Simulation summary

When Nb2TaC2 (Immm, #71) is calculated with r²SCAN, the resistivity ρ at 300 K is 17 uOhm cm.
When Al2CuCo3 (P4mm, #99) (+3% biaxial strain in the (001) plane) is calculated with PBEsol, the net magnetization is 0.4 μB/atom.